DFT results

We ran r²SCAN+rVV10 on the band of the bend of SiH bonded to three Si (2 modes per cell) at the reacting site after the step SiH3CH3(g) → SiH2CH3* + H* (at neighbouring atoms of two dimers in one row (bare Si and bare Ge)) on bare Si(001) slab with the (2×1) reconstruction (2.4 nm² supercell) (remark: the product may have lower forms) and found that its harmonic wavenumber of the band's lowest mode is 620 cm-1 and its harmonic wavenumber of the band's highest mode is 632 cm-1.